DFT results

We ran DFT-PBEsol on the band of the rock of SiH3 bonded to Ge (4 modes per cell) at the reacting site after the step Si2H6(g) → SiH3* + SiH3* (at neighbouring atoms of two dimers in one row (bare Ge and bare Ge)) on Si(001)-(2×1) surface terminated with hydrogen except at the reaction site (2.4 nm² per periodic cell) (remark: not checked against measurements; the product may have lower forms) and found that its infrared intensity (per cell, field normal to the surface) is 1.4 km/mol. We ran DFT-PBEsol on the Σ3 (110) twist grain boundary in fluorite CoSi2 (remark: not checked against measurements; may include another fault beside the boundary; a lower structure may exist) and found that its grain boundary energy is 0.671 J/m². We ran PBEsol on HSE06 geometries on a regular Si-Si bond with added H (charge +1; 1.2 Å into the Si from the interface; nearest its centre are H at 0.1 Å, Si at 1.7 Å and Si at 1.7 Å) in a stack of model of the nitrided Si(001)–SiO$_2$ interface (remark: atoms' shifts narrowly missed their lab check; one small model of the interface) and found that its initial-state Si 2p binding-energy shift caused by the defect (one atom 4.1 Å from the defect's centre) is 0.33 eV, its initial-state O 1s binding-energy shift caused by the defect (one atom 4.4 Å from the defect's centre) is 0.37 eV, its initial-state Si 2p binding-energy shift caused by the defect (one atom 5.0 Å from the defect's centre) is 0.31 eV and its initial-state Si 2p binding-energy shift caused by the defect (one atom 5.5 Å from the defect's centre) is 0.40 eV. We ran PBE0-D3(BJ)//ωB97X-D3(BJ) on the gas-phase dissociative ionization e⁻ + InH(NEtMe) → InH⁺ + NEtMe + 2 e⁻ (remark: not checked against measurements) and found that its thermochemical threshold energy at 0 K is 8.97 eV. We ran LAK on r²SCAN geometries on an O atom (bonded to 1 Ga and 2 Zn; 3.32 Å from the defect) at an O vacancy (charge 0; the missing O was bonded to 2 Ga and 1 Zn; nearest metals Ga at 1.5 Å, Ga at 1.7 Å, Zn at 2.2 Å, Ga at 3.2 Å and Ga at 3.3 Å) in a-Ga-Zn-O (cation ratio Ga:Zn = 2:1) (remark: such values missed their lab check; a learned potential made the glass) and found that its quadrupole coupling C_Q of ¹⁷O is 4.68 MHz. When the oxidative addition reaction Ru(CO)$_3$ + CH$_4$ → RuH(CH$_3$)(CO)$_3$ in the gas phase is calculated with PW6B95-D3(BJ)//ωB97X-D3(BJ) (remark: the same calculation in ωB97M-V missed its lab check on transition metals' reaction enthalpies), the reaction enthalpy at 298 K is -46.4 kJ/mol. When the reaction Si-O + H2O → Si-OH + H-O of one molecule with one Si-O bond in low-k organosilicate glass (SiCOH) with a 2:3 CH3:Si ratio (Si$_{27}$C$_{18}$O$_{45}$H$_{54}$ supercell) (for one representative 1.61 Å Si–O bond, attacked Si coordinated by 4 O, leaving O by 2 Si, Si–O–Si angle 145°) is calculated with r²SCAN+rVV10 (remark: not checked against measurements; the glass is a bond-switching model), the energy of the molecule beside the bond before it reacts (relative to the free gas and the empty glass) is -0.48 eV. We ran r²SCAN+rVV10 on the band of the umbrella of CH3 bonded to N (2 modes per cell) at the reacting site after the step O-Hf(C5H5)(NMe2)2* → O-HfH(C5H5)(NMe2)* + MeN=CH2 (earlier: HfCp(NMe2)3 binds at O-H and loses NMe2 as HNMe2) on α-cristobalite SiO2(101) with 4.9 single silanols per nm² (1.6 nm² cell) (remark: such values missed their lab check in r2SCAN+rVV10; the product may have lower forms) and found that its harmonic wavenumber of the band's lowest mode is 1427 cm-1 and its harmonic wavenumber of the band's highest mode is 1455 cm-1. We ran HISS on a phosphorus dopant on an oxygen site (P$_\text{O}$) in periclase (MgO) (spin-polarized, total moment 1 μB at charge state +4 and 0 μB at charge state +3) (remark: it has rearranged away from the named sites; one charge is never the lowest (negative U); an unsure charge correction; this method missed its lab check) and found that its transition level above valence band (+4/+3) is 1.83 eV and its transition level below conduction band (+4/+3) is 5.98 eV. We ran PBEsol (partly with r²SCAN force constants) + T-matrix and Boltzmann transport on Ga on Zr's site in monoclinic ZrO2 (P21/c) (charge -1, no free-carrier scattering, 1e20 defects/cm³, averaged over directions) (remark: the same calculation in r2SCAN missed its lab check on dopants that give free carriers; the defect's scattering is probably a little low; the host's anharmonic force constants fit less well than usual) and found that its lattice thermal conductivity at 300 K (free paths limited by boundaries to 20 nm) is 4.64 W/(m K), its lattice thermal conductivity at 300 K (free paths limited by boundaries to 100 nm) is 6.59 W/(m K) and its lattice thermal conductivity at 300 K (free paths limited by boundaries to 1000 nm) is 8.54 W/(m K). We ran r²SCAN-D4//ωB97X-D3(BJ) on the gas-phase dissociation WO2(OH) → WO(OH) + O (remark: not checked against measurements) and found that its bond dissociation energy at 0 K is 7.42 eV. We ran ωB97M-V//ωB97X-D3(BJ) on the gas-phase dissociation Si(OH)2(OMe)⁺ → Si(OH)(OMe) + OH⁺ (remark: not checked against measurements) and found that its dissociation energy at 0 K is 9.83 eV. When interstitial hydrogen (H$_\text{i}$) in c-BN (charge state +1) is calculated with DFT-r2SCAN, the Bader charge of N (mean over 2 atoms 2.7 Å from the defect's centre) is -2.19 e, the Bader charge of B (one atom 2.7 Å from the defect's centre) is 2.20 e and the Bader charge of B (one atom 3.2 Å from the defect's centre) is 2.19 e. When a zinc dopant on a lanthanum site (Zn$_\text{La}$) in hexagonal La$_2$O$_3$ (spin-polarized, total moment 3 μB at charge state +2 and 2 μB at charge state +1) is calculated with DFT-r2SCAN (remark: the same atoms are lower as another defect; the spin is unsure; one charge would lose its carrier to a band; from an extrapolated curve; such values missed their lab check), the relaxation energy (charge +2, from the geometry of charge +1) is 0.46 eV. We ran RPBE ΔSCF on r²SCAN+rVV10 geometries on a C atom (in C10H10ClHf; bonded to H, 2 C and Hf; one of 8 alike) of reacted HfCp2Cl2 (split into C10H10ClHf (on Ru) and Cl (on Ru)) on bare Ru(0001) surface (surface concentration Γ = 0.99 nm⁻²) (remark: its lab check passed, but had no case like this; other products may be lower; a charge-transfer final state, so the main line may lie higher) and found that its core-level C 1s binding energy (from the Fermi level, calibrated to one measured line) is 284.73 eV. We ran r²SCAN+rVV10 on the InSe/InSe bilayer at 0° twist with its top layer translated halfway from AbbA BccB to AbbA CaaC registry (in-plane lattice strained -2% along both axes, site letters run upward, cations lowercase and anions uppercase) (remark: not checked against measurements) and found that its energy relative to AbbA BccB stacking is 16.41 meV per unit cell and its interlayer spacing between the facing atomic planes is 3.289 Å.